First-principles data

Calculations on a free-standing (101) slab of polar orthorhombic (Pca21) HfO$_{2}$ with 12 cation layers (uncapped clean surfaces, c-axis polar) with one-shot HSE06 on r2SCAN+rVV10 orbitals and geometries (remark: not checked against measurements; it may have no barrier to the lower form; only metastable; the k-mesh can miss a band edge) yield an ionization energy (IE) of the surface toward which the polarization points of 3.43 eV, an ionisation potential at the negatively polarised face of 7.54 eV, an electron affinity χ of the positively poled surface of 1.60 eV, an electron affinity of the negative polar surface of 5.71 eV and a calculated band gap (counting any surface states) of 1.8 eV.
With r2SCAN+rVV10, we obtain for a free-standing (111) slab of polar orthorhombic (Pca21) ZrO$_{2}$ with 5 cation layers (polar along c, each face carrying 1 HF per 46 Å² surface cell) (remark: not checked against measurements; it may have no barrier to the lower form; sensitive to the arrangement of H; only metastable; the k-mesh can miss a band edge) an ionization energy (IE) of the surface toward which the polarization points of 6.24 eV, an ionisation potential at the negatively polarised face of 7.72 eV, an electron affinity χ of the positively poled surface of 3.16 eV, an electron affinity of the negative polar surface of 4.64 eV and a calculated band gap (counting any surface states) of 3.1 eV.
With r2SCAN+rVV10, we obtain for an isolated slab with 3 metal-atom layers built from bulk P21/c Hf$_{0.5}$Zr$_{0.5}$O$_{2}$ in the (-111) orientation (bare, with alternating planes of hafnium and zirconium) (remark: not checked against measurements; the k-mesh can miss a band edge) an ionization energy averaged over both surfaces of 6.83 eV, an electron affinity referenced to the mean vacuum level of the two surfaces of 2.67 eV and a calculated band gap (counting any surface states) of 4.2 eV.